According to DFT-HSE06, Be_Ga–B_Ga in GaN (charge 0, spin 1/2, about Cs symmetry, nucleus: Ga with 4 N at 1.94 to 2.00 Å, 2.81 Å from the atom with the most spin) has a C_Q(⁶⁹Ga) of -7.40 MHz, an EFG asymmetry parameter η of 0.58, an atomic spin population (Voronoi partitioning) of -0.003 electrons, a site-projected net spin of s character (PAW sphere) of -0.001 electrons and an atomic p spin population ρ_p (PAW sphere) of -0.003 electrons.

According to r2SCAN on HSE06 geometries, C on O's site next to interstitial Li in beta-Ga2O3 (C2/m) (charge 0, spin 1/2, on the O site with 4 Ga at a mean 2.01 Å, about C1 symmetry, nucleus: Ga with 5 O at 1.92 to 2.12 Å and 1 C at 2.23 Å, 2.23 Å from the atom with the most spin) (remark: this charge is never the stable one) has a C_Q(⁶⁹Ga) of -10.6 MHz and an atomic spin population (Voronoi partitioning) of 0.071 electrons.